First-principles data

CsRbSbF5 (Amm2)
functional: r2SCAN
mean electron mass: 1.17 m_e

CdO6TeTi (P312, no. 149)
functional: r2SCAN+rVV10
mean electron mass: 0.51 m_e

ClK2NaO (P4/mbm, no. 127)
functional: PBEsol
mean electron mass: 0.39 m_e

Cd3O8Zn (R-3, no. 148)
functional: PBEsol
remark: doubtful
mean electron mass: 1.45 m_e

BiF6Rb3 (R3, no. 146)
functional: LDA
mean electron mass: 1.91 m_e

HfO6Ti (Pm, no. 6)
functional: rVV10
remark: doubtful
mean electron mass: 3.54 m_e

Ba4GeO12Sn3 (P1, no. 1)
functional: r2SCAN+D3(BJ)-ATM
mean electron mass: 0.48 m_e

Cd4SSeTe2 (P3m1, no. 156)
functional: r2SCAN
mean electron mass: 0.10 m_e

MgZn3Se3Te (Cm)
functional: r2SCAN
mean electron mass: 0.15 m_e

K2H2SSe (Pm)
functional: optB88-vdW
mean electron mass: 0.37 m_e

LaLiSTe (P3m1, no. 156)
functional: HISS
remark: doubtful
mean electron mass: 0.76 m_e

Na4Sb2Zn (R-3m, no. 166)
functional: r2SCAN
mean electron mass: 0.19 m_e

Hf2TiS4Se2 (Cm)
functional: rVV10
remark: doubtful
mean electron mass: 0.69 m_e

CaCdSe5Zn3 (Imm2, no. 44)
functional: PBEsol+U
mean electron mass: 0.13 m_e

Al3N8Sc5 (Pmmm, no. 47)
functional: r2SCAN
mean electron mass: 0.28 m_e

F6HgPd (R-3, no. 148)
functional: LDA+U
mean electron mass: 2.05 m_e